Calculated properties

Within HSE06-D3(BJ)//r2SCAN+rVV10, bis(cyclopentadienyl)ruthenium adsorbed on a full inhibitor layer of bis(dimethylamino)dimethylsilane (bound by SiMe2(NMe2)2 + H* → SiC4H12N* + C2H7N; 0.7 per nm²) on methylated amorphous SiO2 (a model of SiOCH), with 2.8 Si-CH3 and 1.4 OH per nm² (1.45 nm² cell) (remark: not checked against measurements; one patch of a glass that a learned potential made; the slab may have a lower form) is found to have an E_ads of the molecule (negative = bound) of -0.71 eV.

Within r2SCAN+rVV10, HfCl4 adsorbed on a full inhibitor layer of butanal (bound by butanal → C4H7O* + ½ H2; 4.0 per nm²), less one molecule per cell, on bare W(110) surface (1.48 nm² surface unit cell) (remark: not checked against measurements) is found to have an E_ads of the molecule (negative = bound) of -2.37 eV.

Bis(tert-butylimido)bis(dimethylamido)molybdenum adsorbed on a full inhibitor layer of butanal (bound by butanal → C4H8O*; 0.9 per nm²) on amorphous Si3N4 with surface densities of 4.3 NH2 and 4.3 NH per nm² (1.16 nm² surface unit cell) was studied in optB88-vdW//r2SCAN+rVV10 (remark: not checked against measurements; crowded by its periodic images; one patch of a glass that a learned potential made; the slab has a lower form), where its E_ads of the molecule (negative = bound) equals -1.61 eV.

Within ωB97M-V//r2SCAN+rVV10, dimethylbis(methylcyclopentadienyl)hafnium adsorbed on amorphous Al2O3 with 7.2 OH per nm² (2.22 nm² cell) (remark: not checked against measurements; includes a surface proton's move; one patch of a glass that a learned potential made; the slab has a lower form) is found to have an E_ads of the molecule (negative = bound) of -1.13 eV.

Within optB88-vdW//r2SCAN+rVV10, H2O adsorbed on a full inhibitor layer of hexamethyldisilazane (bound by SiMe3(NHSiMe3) → Si2C6H18N* + ½ H2; 1.9 per nm²) on bare Ru(0001) (1.57 nm² cell) (remark: r2SCAN+rVV10 missed its lab check on layers' densities and losses) is found to have an E_ads of the molecule (negative = bound) of -0.49 eV.